DFT results

We ran DFT-r2SCAN on Cu_Ti in a-TiSi (site-averaged) (remark: not checked against measurements; a learned potential made the glass; other atoms move most in some hops; some hops differ from the host atom's; sites were chosen for an easy hop of the host's atom) and found that its activation energy of the vacancy hop relative to Ti's own (barrier difference less binding) is -0.58 eV.
We ran DFT-r2SCAN on Sn on Ti's site in amorphous TiB2 (mean over sites) (remark: not checked against measurements; a learned potential made the glass; other atoms move most in some hops; some hops end in hardly any well; some hops differ from the host atom's; sites were chosen for an easy hop of the host's atom) and found that its activation energy of the vacancy hop relative to Ti's own (barrier difference less binding) is -1.17 eV.